Simulation summary

Task: estimate the r²SCAN+rVV10 result for P4/nmm BiOCl(001) on Fd-3m ZnAl2O4(100).
Answer: shortest interfacial contact distance 2.35 Å and interfacial dipole energy -0.586 eV

Task: estimate the r²SCAN+rVV10 result for orthorhombic Co₂Si (001) on cubic MgS (100).
Answer: shortest interfacial contact distance 2.28 Å and interfacial dipole energy 1.14 eV